DFT results

crystal	space group	case	theory	remark	result
LaAu2Zn3	P6/mmm, no. 191	-	r2SCAN	-	volume per atom 19 Å3/atom
YSi3O	P-3m1, no. 164	-	r2SCAN	-	magnetization M 0.0 μB per atom
SrW2O6	C2/m, no. 12	-	r2SCAN+U	without scattering by spins	a-axis lattice thermal conductivity κ_lat at 300 K (r2SCAN+U, phonon BTE) 5.19 W m-1 K-1; lattice thermal conductivity along the b axis at 300 K (BTE, r2SCAN+U) 5.80 W m-1 K-1; lattice thermal conductivity along the c axis at 300 K (BTE, r2SCAN+U) 3.06 W m-1 K-1; r2SCAN+U Boltzmann-transport lattice thermal conductivity κ_l along the highest-κ direction at 300 K 5.80 W m-1 K-1; average lattice thermal conductivity of the isotopically pure crystal at 300 K (BTE, r2SCAN+U) 4.71 W m-1 K-1
CaMo2O4	P-1, no. 2	temperature: 300	derived from AMSET without the carriers' screening of phonons (r2SCAN's bands fitted to HSE06's, with spin-orbit coupling), and from the phonons' Boltzmann equation (r2SCAN)	-	n-type zT_max at 900 K with κ_lat extrapolated from 300 K 0.15
Zn3AsP	P4_2/nmc, no. 137	-	HSE06	-	magnetization M 0.0 μB per atom
Tb5YN4	P-3m1, no. 164	-	r2SCAN	-	shear modulus G 48 GPa; elastic modulus 123 GPa
TlCuO	P2_1/m, no. 11	-	r2SCAN+U	-	incompressibility 22 GPa
Sr3PbS4	I4/mmm, no. 139	-	r2SCAN+rVV10	-	formation energy from the elements -2.0 eV per atom
MgIrBi	F-43m, no. 216	-	r2SCAN+rVV10	-	incompressibility 94 GPa
Sc2AlSi2	P4/mbm	(221) surface	PBEsol	-	γ_surf 1.6 J/m^2
BaSm2PtO5	P4/mbm, no. 127	-	r2SCAN	4f moments left out	magnetization M 0.0 μB per atom
KNaTa2O4	P-3m1	temperature: 300	Boltzmann equation in PET-MAD, on a structure that the potential relaxed and DFT didn't	-	fractional contribution of the wave-like channel to κ_ph at T = 300 K from the BTE using a machine-learning potential (MLP) 0.37 %; proportion of heat-carrying phonon scattering due to 4-phonon interactions at 300 K (Peierls-Boltzmann equation, machine-learning force field) 9.1 %; mean free path above which phonons carry half of the heat at 300 K (Boltzmann transport, machine-learned potential) 59.0 nm; aa component of the lattice thermal conductivity tensor at 300 K (phonon Boltzmann equation, ML interatomic potential) 47.36 W m-1 K-1; lattice thermal conductivity along the b axis at 300 K from the Boltzmann transport equation with a machine-learning potential 47.36 W m-1 K-1; c-axis lattice thermal conductivity at 300 K from the Boltzmann transport equation with a machine-learned potential 6.33 W m-1 K-1
LiMg11HgAu5Al6O24	P-1	gap: HSE06, wavelength: 589, thickness: 500	r2SCAN with spin-orbit coupling, by independent particles and with the shift to HSE06's gap	-	variation of the optical absorption onset with polarisation (SOC included) 2.23 eV; absorption coefficient α at λ = 589 nm (SOC included) 0 per μm; upper limit of solar power conversion efficiency (PCE) for a 500 nm film with SOC included 15.4 %; IPA optical dielectric constant including spin-orbit interaction 5.19
CdZnSeS	R3m	-	perturbation theory (r2SCAN)	-	ε_∞ used in AMSET 6.1
PdS2Cl6	P-1, no. 2	-	rev-vdW-DF2	-	volume per atom 25 Å3/atom
Ca4HfTi3Si4O20(11-1)	P-1, no. 2	-	r2SCAN	-	γ_surf 0.8 J/m^2
PdBe2	P6_3/mmc, no. 194	spin-orbit: if heavy	anisotropic Eliashberg theory in r2SCAN	-	anisotropic Migdal–Eliashberg critical temperature T_c (r²SCAN, SOC-corrected where applicable) 0.3 K
double perovskite La2NiIrO6	-	-	r2SCAN+U	-	magnetization M 0.1 μB per atom
ScFeRh2(111)	P4/mmm, no. 123	-	r2SCAN	-	work function φ 4.1 eV
ZnSiSe3	Cm	-	r2SCAN+rVV10	-	computed electronic band gap 0.9 eV
BSb3N	P321	wavelength: 633, thickness: 10	PBEsol	-	CIE a* 2; b* component in CIE L*a*b* color space 4; chroma C* 4; solar-weighted absorptance of a planar surface 18 %; luminous transmittance in daylight (10 nm film) 26 %; energy width of the hyperbolic regime 0.00 eV
ordered Mg0.8Hg0.2S	R3m, no. 160	-	r2SCAN	-	volume per atom 23 Å3/atom
Ni2BeSi2	P-3m1	-	r2SCAN	-	formation energy from the elements -0.5 eV per atom
AgZn2AlTe4	I-42m	-	r2SCAN+rVV10	-	lattice contribution to the thermal conductivity along a at 300 K (Boltzmann transport, r2SCAN functional) 4.67 W m-1 K-1; r2SCAN lattice thermal conductivity κ_L in the b direction at 300 K from the phonon Boltzmann equation 4.67 W m-1 K-1; κ_L along c at 300 K (r2SCAN-BTE) 4.08 W m-1 K-1; mean free path above which phonons carry half of the heat at 300 K (Boltzmann transport, r²SCAN) 139.6 nm; average lattice thermal conductivity κ_L at 300 K without isotope scattering (Boltzmann transport equation, r2SCAN) 4.53 W m-1 K-1; four-phonon scattering rate of heat-carrying phonons normalized to their total rate at 300 K (Boltzmann equation, r2SCAN functional) 21.7 %
ZnAs2Cl2	R-3m, no. 166	-	rev-vdW-DF2	-	formation energy from the elements -0.7 eV per atom
Lu2Sn2O7	Fd-3m, no. 227	temperature: 300, grain: 20	Boltzmann equation in r2SCAN	-	average lattice thermal conductivity at 300 K from the Boltzmann transport equation with r2SCAN 2.30 W m-1 K-1; minimum principal component of κ_ph(300 K) from the BTE at the r²SCAN level 2.30 W m-1 K-1; ratio of maximum to minimum directional lattice thermal conductivity at 300 K from the Boltzmann transport equation with the r2SCAN functional 1.00; ⟨Γ/ω⟩ (phonon BTE, r2SCAN, 300 K) 5.60 %; coherence fraction κ_C/(κ_P + κ_C) at 300 K from r2SCAN BTE calculations 25.50 %; average lattice thermal conductivity at 300 K for a grain size of 20 nm (r2SCAN) 1.4 W m-1 K-1
HgSe7	P3_121, no. 152	-	r2SCAN+rVV10	-	shear modulus G 13 GPa; elastic modulus 32 GPa
Al4GeP4S	P3m1	-	HSE06+D3	-	computed minimum direct band gap 1.16 eV; density 2.75 g/cm3; decomposition energy ΔE_d (compound minus competing phases) 86 meV per atom
SrThAs2	Fd-3m	-	r2SCAN+rVV10	-	magnetization M 0.0 μB per atom
Sc2GaN	P63/mmc	-	PBEsol	-	volume per atom 15 Å3/atom
Bi4Ta18O13	P4/mmm, no. 123	-	r2SCAN	-	shear modulus G 91 GPa; elastic modulus 231 GPa
CaAs2O6	P-31m, no. 162	-	r2SCAN, quasi-harmonic to first order	-	direction-averaged linear expansion coefficient α_L(300 K) computed with the r2SCAN functional 6.0 ppm/K; average linear thermal expansion coefficient from 300 to 1000 K calculated with r2SCAN 7.6 ppm/K; mode-averaged Grüneisen parameter at 300 K calculated with the r²SCAN functional 0.86; r2SCAN thermal pressure coefficient at 300 K 2.13 MPa/K